an unsupported (100) nanosheet comprising 8 cationic layers of t-Hf0.5Zr0.5O2 (P42/nmc) (indexed on a 3.6 × 3.6 × 5.2 Å cell, Hf and Zr in alternate planes, with 3 H2O taken up on each face per 37 Å² cell) was studied in PBEsol on r²SCAN+rVV10 geometries (remark: the same calculation in r2SCAN+rVV10 missed its lab check; the bare film is only metastable; it may have no barrier to the lower form; only metastable), where its total-energy change on adsorption per H2O added to the pristine slab (negative if stabilizing) equals -1.431 eV.
a Pca2_1 HfO2 (011) slab in vacuum (8 cation layers) (polar axis c, with 2 × (O replaced by 2 F) on each face per 37 Å² cell) was studied in r²SCAN+rVV10 (remark: not checked against measurements; includes the effect of the field from its faces' net charge; the bare film is only metastable), where its ΔE per O → 2 F exchange vs. the bare slab (HF in, H2O out, negative if favorable) equals -2.560 eV.
a Pca2_1 ZrO2 (100) slab in vacuum (6 cation layers) (polar axis c, with 1 H2O taken up on each face per 26 Å² cell) was studied in PBEsol on r²SCAN+rVV10 geometries (remark: the same calculation in r2SCAN+rVV10 missed its lab check; the bare film is only metastable), where its total-energy change on adsorption per H2O added to the pristine slab (negative if stabilizing) equals -1.818 eV.